Computed values

According to RPBE on r2SCAN+rVV10 geometries, a short-circuited W(110)/ZrO₂(001)/W(110) capacitor with a polar Pca2_1 film (8 cation planes thick, bcc W strained to fit the film, abrupt single-domain model, polarization counted from cubic fluorite, with 1/2 H added for each outermost cation at its top interface, polarized toward the top interface) (remark: not checked against measurements; includes any change in the interface's reconstruction) has an energy change from the stoichiometric interface, relative to H₂ at 0 K, uncorrected of -0.41 eV per H added.

At the r2SCAN+rVV10 level, a shorted capacitor of polar (Pca21) Hf0.5Zr0.5O2 (111) between Ir(111) electrodes (6 cation planes thick, ordered alloy, fcc Ir strained to fit the film, abrupt single-domain model, polarization counted from cubic fluorite, with 1/2 H added for each outermost cation at its top interface, polarized away from the top interface) (remark: not checked against measurements; includes any change in the interface's reconstruction) shows an energy change from the stoichiometric interface, relative to H₂ at 0 K, uncorrected of -0.42 eV per H added.